DFT results

- 4H-silicon carbide (space group P6_3mc), (H_i + Ga_Si) complex, 4H polytype, charge 0, C1 symmetry, local vibrational mode: the highest of 3, mainly a stretch of C-H: RPBE at r2SCAN's lattice (remark: rough, as the stretch pulls hard on its neighbours) harmonic frequency 2834 cm⁻¹
- a-Si3N4 with 4.3 NH2/nm² and 4.3 NH/nm², reaction [C5H7O2]* + Ru(tmm)(CO)3 → [C5H7O2]Ru(tmm)(CO)2* + CO (Ru(tmm)(CO)3 = tricarbonyl(trimethylenemethane)ruthenium) at a full inhibitor layer of acetylacetone (enol) (bound by Hacac + NH2* → C5H7O2* + NH3; 3.4 per nm²), less one molecule per cell,, 1.16 nm² cell, gas at 10 Pa: transition-state theory on r2SCAN+rVV10 (remark: not checked against measurements; an unconfirmed saddle; its edge-sharing tetrahedra may be unusually reactive; one patch of a glass that a learned potential made; the slab has a lower form; with estimated vibrations) log10 of the net rate per site in s⁻¹ at 150 °C, ignoring competing reactions -15.1, log10 of the net rate per site in s⁻¹ at 250 °C, ignoring competing reactions -12.3, log10 of the net rate per site in s⁻¹ at 350 °C, ignoring competing reactions -10.3